First-principles data

- H-terminated Si(111) (one H per surface Si atom), band of the Si-H stretch of SiH bonded to three Si (5 modes per cell) at the reacting site before the step Si-H* + SiMe3(NMe2) → Si-SiMe3* + HNMe2, cell area 1.2 nm²: rev-vdW-DF2 (remark: not checked against measurements) infrared intensity per cell for polarization perpendicular to the surface 76 km/mol
- hydroxylated α-Al2O3(0001) (15.3 bridging OH/nm²), band of the O-H stretch of weakly hydrogen-bonded OH bonded to two Al (mixed with the O-H stretch of hydrogen-bonded OH bonded to two Al; one mode per cell) at the reacting site after the step O-H* + MoF6 → O-MoF5* + HF, cell area 1.4 nm²: rev-vdW-DF2 (remark: not checked against measurements; the product may have lower forms) infrared intensity per cell for polarization perpendicular to the surface 34 km/mol
- Q³ α-cristobalite SiO2(101) surface (4.9 SiOH nm⁻²), band of the Si-O stretch of OH bonded to Si (mixed with the motion of the slab's own bonds; one mode per cell) at the reacting site after the step Mo(CO)6 → Mo(CO)5* + CO, cell area 1.6 nm²: PBEsol (remark: not checked against measurements; the product may have lower forms) infrared intensity per cell for polarization perpendicular to the surface 43 km/mol
- (3 OH + H2O)/GaN(0001) with one adsorbate atop every surface Ga, band of the wag of OH2 bonded to Ga (mixed with the bend of OH bonded to Ga; the lower in wavenumber of 2 such; one mode per cell), cell area 1.0 nm²: rev-vdW-DF2 (remark: not checked against measurements; the slab has an unscreened polarization field) infrared intensity per cell for polarization perpendicular to the surface 39 km/mol
- β-Si3N4(0001) (NH2: 6.0 nm⁻², NH: 6.0 nm⁻²), band of the symmetric N-H stretch of hydrogen-bonded NH2 bonded to N (one mode per cell) at the reacting site after the step N-MoF5* + N2H4 → N-MoF4(NHNH2)* + HF (earlier: MoF6 binds at N-H and loses F as HF; one surface proton had also moved), cell area 1.5 nm²: r²SCAN+rVV10 (remark: not checked against measurements; the product may have lower forms) infrared intensity per cell for polarization perpendicular to the surface 9.3 km/mol
- fluorinated monoclinic HfO2(-111), with 18.3 F per nm², band of the Hf-F stretch of F bonded to Hf (6 modes per cell), cell area 1.3 nm²: rev-vdW-DF2 (remark: not checked against measurements) infrared intensity per cell for polarization perpendicular to the surface 200 km/mol
- H/Ge(110) (H-capped everywhere but the reacting site), band of the antisymmetric deformation of SiH3 bonded to Ge (2 modes per cell) at the reacting site before the step SiH3* → SiH* + H2(g) (at two bonded surface atoms (Ge-SiH3 and Ge-H)), cell area 1.4 nm²: PBEsol (remark: not checked against measurements) infrared intensity per cell for polarization perpendicular to the surface 3.2 km/mol
- Si0.5Ge0.5(100)-(2×1) at 1 ML H coverage (one H on each dimer atom), band of the Si-H stretch of SiH bonded to three Ge (one mode per cell) at the reacting site before the step Si-H* + SiMe3(NMe2) → Si-SiMe3* + HNMe2, cell area 1.2 nm²: PBEsol (remark: not checked against measurements; one random arrangement of the alloy; rough, from few k-points) I_IR per cell (in-plane, x + y) 18 km/mol